Calculated properties

tetragonal ScZr2Ti2 (space group P4/mbm, no. 127) / r2SCAN meta-GGA / Im ε_inter at ħω = 3 eV 15 / Im ε_inter at ħω = 5 eV 7.5
monoclinic Ca2Ir2Sb (space group C2/c, no. 15) / r2SCAN meta-GGA / Im ε_inter at ħω = 3 eV 12 / Im ε_inter at ħω = 5 eV 6.5
Ir2Si (space group Pnma) / r2SCAN meta-GGA / Im ε_inter at ħω = 3 eV 18 / Im ε_inter at ħω = 5 eV 11
orthorhombic Ba2AuSb3 (space group Fmmm, no. 69) / r2SCAN+rVV10 / Im ε_inter at ħω = 0.5 eV 12 / Im ε_inter at ħω = 0.75 eV 12 / Im ε_inter at ħω = 1 eV 13 / Im ε_inter at ħω = 1.25 eV 13 / Im ε_inter at ħω = 1.5 eV 15 / Im ε_inter at ħω = 2 eV 17